{"compound": "tetragonal ScW", "space_group": "P4/nmm, #129", "method": "r²SCAN", "real permittivity ε′ at 633 nm": -0.28, "imaginary relative permittivity (2nk) at 633 nm": 20}
{"compound": "tetragonal Ca₅Rh₂Au", "space_group": "I4/mcm, #140", "method": "r²SCAN", "real permittivity ε′ at 633 nm": -3.4, "imaginary relative permittivity (2nk) at 633 nm": 15}
{"compound": "monoclinic Ca₂Pd₆Sb", "space_group": "C2/m, #12", "method": "r²SCAN", "real permittivity ε′ at 633 nm": -5.3, "imaginary relative permittivity (2nk) at 633 nm": 15}
{"compound": "tetragonal Ca₅Ag₂Ga", "space_group": "I4/mcm, #140", "method": "r²SCAN", "real permittivity ε′ at 633 nm": -9.9, "imaginary relative permittivity (2nk) at 633 nm": 10}